Calculated properties

Within SOGGA11, tetragonal ordered Sc0.5Al0.5N (P4/nmm) is found to have a formation energy of -1.46 eV/atom. rhombohedral Hg5S2SeTe2 (R3m) was studied in PET-OMat-S (machine-learned potential), where its formation energy equals -0.12 eV/atom. tetragonal La2PdCu (P4/mmm) was studied in MACE-MPA-0 (machine-learned potential), where its atomic volume equals 24.8 A^3/atom. tetragonal Na2AlGaS4 (I-4) was studied in r2SCAN, where its wavenumber of the lowest-lying optical phonon at the Brillouin zone centre (negative if imaginary) equals 95.49 cm⁻¹, its mean clamped-ion dielectric constant equals 4.019, its directionally averaged long-wavelength refractive index equals 2.005 and its Δn (ne − no) equals 0.002.